Computed values

| crystal | space group | system | method | remark | result |
|---|---|---|---|---|---|
| zirconium orthosilicate | I4_1/amd | pair made of a F atom occupying an O lattice site and a Zr vacancy, charge -1, atom: F with 1 Si at 1.62 Å and 1 Zr at 2.45 Å, part of the defect | DFT-r2SCAN | - | net Bader charge on F in the ground state -0.84 e |
| gas-phase ion-pair formation e⁻ + Co(vtms)(CO)2(NO) → Co(CO)2(NO)⁻ + SiMe3(vinyl)⁺ + e⁻ | - | vtms: vinyltrimethylsilane | B2GP-PLYP-D3(BJ)//ωB97X-D3(BJ) | not checked against measurements | thermochemical reaction threshold ΔE(0 K) 8.85 eV |
| hydrolytic cleavage of the indium–phosphorus bond of the InP model compound In(OH)2(H2O)-PH2 by H2O in an aqueous medium | - | hydrolysis pathway, in pure water, 4 extra water molecules treated explicitly | ωB97M-V/SMD//B3LYP-D4 | this method missed its lab check; the change with temperature is unreliable; the metal has fewer neighbors than in many solids, so may react far more easily than its film; the metal may hold too few waters; ωB97M-V's barriers on metals are below measured ones | activation free energy at 80 °C (largest rise from the reactants or any earlier minimum) 102.5 kJ mol⁻¹; base-10 logarithm of the per-bond Eyring rate (s⁻¹) in neat water at 80 °C -2.3; base-10 logarithm of the per-bond Eyring rate (s⁻¹) in neat water at 160 °C -1.6 |
| acac adsorbed on Al-terminated θ-CuAl2(001) precovered with 10.9 Al per nm² | - | 1.83 nm² cell, acac: acetylacetonate | optB88-vdW//rev-vdW-DF2 | the same calculation in rev-vdW-DF2 missed its lab check on clean surfaces; the surface itself rearranges; the layer rearranges into a higher form than its reference, and a lower one may exist; the clean surface's cell may differ in width | change in adsorption energy relative to the clean surface (positive = weaker binding) 0.36 eV |
| silicon-germanium bond oxidation by an aqueous etchant of H2O2 plus NH3 in the Si(OH)3-GeH3 cluster used to model SiGe | - | microsolvated by 3 additional waters, 1 M etchant with its components preassociated, oxidation via a stepwise route | ωB97M-V/SMD//B3LYP-D4 | this method missed its lab check | relative electronic energy of the pre-reactive complex (separated reactants set to zero) -50.0 kJ mol⁻¹; electronic energy of the first transition state (Si-O bond formation) relative to the separated reactants -28.4 kJ mol⁻¹; relative electronic energy of the adduct intermediate (separated reactants set to zero) -46.2 kJ mol⁻¹; SCF energy of TS2 relative to the separated reactants, Ge-O bond making, Si-Ge and O-O bond rupture with H transfer -20.9 kJ mol⁻¹; electronic energy of the exit-channel complex relative to the separated-reactant asymptote -522.7 kJ mol⁻¹ |
| monoclinic ZrO2 | P21/c | vacancy on O's site, threefold O site, neutral | DFT-HSE06 | a lower structure may have been missed; this charge state may not be the stable one | separation between the vacancy site and its nearest Zr neighbour 2.00 Å; vacancy–Zr distance (2nd nearest Zr atom) 2.05 Å; d(vacancy–Zr) for the 3rd closest Zr 2.16 Å; separation between the vacancy site and its nearest O neighbour 2.47 Å; vacancy–O distance (2nd nearest O atom) 2.52 Å |
| SiO2 on the {0001} faces of 4H-SiC | - | O atom (bonded to 2 Si at 1.63 to 1.66 Å with an angle of 164°; 3.5 Å from the defect's centre; 1.0 Å into the amorphous SiO2 from the interface at the Si face (0001) of 4H-SiC) at an O vacancy with added F (charge 0; spin moment 1 μB; 1.0 Å into the amorphous SiO2 from the interface at the Si face (0001) of 4H-SiC) in a stack | r2SCAN ΔSCF on HSE06 geometries | atoms' shifts narrowly missed their lab check; one small model of the interface; the mean of any spin-split line | O 1s BE shift (reference: mean peak position inside the amorphous SiO2, defect absent) -0.45 eV |
| gallium(III) phosphide | F-43m | P recoil, E_PKA = 20.6 eV, one run, T = 0 K, 144 atoms, CN = 4 (Ga), initial velocity along [-0.2 -1 -0.57], 29° off the PKA→bonded neighbor vector, impact parameter b = 1.1 Å to Ga 2.1 Å ahead | r2SCAN molecular dynamics | may be off, as a trajectory didn't conserve energy well | recoil atom displacement after 4 fs 0.45 Å; recoil atom displacement after 5.04 fs 0.56 Å; recoil atom displacement after 8.38 fs 0.89 Å; recoil atom displacement after 12.45 fs 1.20 Å; recoil atom displacement after 17.02 fs 1.47 Å; recoil atom displacement after 25.97 fs 1.99 Å |
| surface reaction Ir(CH2CHCH2)(CO)2_ads → Ir(CH2CHCH2)(CO)_ads + CO_ads over Ir(100) | - | - | harmonic transition-state theory on rev-vdW-DF2 | this method missed its lab check on barriers | log10(k1/s⁻¹), forward step, T = 200 °C 12.1; log10(k1/s⁻¹), forward step, T = 300 °C 12.3; log10(k1/s⁻¹), forward step, T = 400 °C 12.3; log₁₀(k_−1/s⁻¹), reverse step, per site with θ = 1 for each reacting adsorbate, T = 300 °C 7.5 |
| cubic BN (F-43m) doped with O on 6.25% of the N sites (5.3×10²¹ cm⁻³) | - | neutral dopants in a periodic supercell, undoped r2SCAN lattice parameters, without SOC | DFT-r2SCAN | the same calculation in HSE06 missed its lab check | calculated doping-induced band gap change between the host-like band edges 0.052 eV |
| molybdenum mononitride | Pnma | C hopping between interstitial positions, in its stable configuration C displaces N and occupies its site, along [001], where diffusion is fastest, CH4 and H2 partial pressures of 1 bar each, dilute limit assumed, compound formation neglected | r2SCAN + harmonic transition-state theory | not checked against measurements; the defect's cell may have distorted, which slightly raises its energy; a lower path may have been missed; reaching this path from the most stable site may cost more | base-10 logarithm of the permeability in atoms per meter per second at 100 °C -72.9; base-10 logarithm of the permeability in atoms per meter per second at 400 °C -27.9; base-10 logarithm of the permeability in atoms per meter per second at 800 °C -6.8 |
| bare In0.5Ga0.5As(110) slab | - | etch step COF2(g) → COF (on 1 As) + F (on 1 In) (COF2 breaking its C-F bond), simulation box with 1.46 nm² in-plane area | r2SCAN+rVV10 | the alloy is an ordered stand-in; the saddle covers only a later part of the step; charges from the smooth valence density | total QTAIM charge of the gas-derived atoms at the transition state -0.97 e |
| Si0.5Ge0.5(100), with OH on each dimer's Si and H on its Ge, on alternate sides of the row | - | Cl atom (in Cl5Si2; bonded to Si; one of 5 alike) of the adsorbed product of the step O-H* + Si2Cl6 → O-Si(SiCl3)Cl2* + HCl (SiCl3 = trichlorosilyl), coverage 0.82 per nm² | HSE06 ΔSCF on r2SCAN+rVV10 geometries | its lab check passed, but had no case like this; one random arrangement of the alloy; the product may have lower forms | Cl 2p3/2 binding energy (referenced to the vacuum level of the adsorbate-free surface, calibrated to one measured line) 204.89 eV |
| (101)-oriented alpha-cristobalite SiO2 with 4.9 Q3 Si-OH surface sites per nm² | - | band of the Si-O stretch of OH bonded to Hf and Si (one mode per cell) at the reacting site after the step O-H* + HfI4 → O-HfI3* + HI, computational cell 1.6 nm² in area | HSE06-D3(BJ) | such values missed their lab check in r2SCAN+rVV10; the product may have lower forms; less sure, as it couples to atoms that were held | band position (harmonic approximation) 825 1/cm |
| amorphous form of In2O3 | - | O atom (bonded to 4 In at 2.12 to 2.55 Å), pristine structure from quench run 5 | DFT-r2SCAN | such values missed their lab check; a learned potential made the glass | ¹⁷O quadrupole coupling constant (C_Q) -1.76 MHz; asymmetry parameter η of the electric field gradient tensor 0.31 |
| amorphous Ga-Zn-O with Ga:Zn = 5:1 | - | O atom (bonded to 3 Ga; 2.80 Å from the defect) at an O vacancy holding two H (charge +2; as one H on metal and a hydroxyl; the missing O was bonded to 3 Ga; nearest metals Ga at 1.8 Å, Ga at 1.8 Å, Ga at 2.5 Å, Ga at 3.3 Å and Ga at 3.4 Å) | HSE06 on r2SCAN geometries | such values missed their lab check; a learned potential made the glass | ¹⁷O quadrupole coupling constant (C_Q) 6.32 MHz |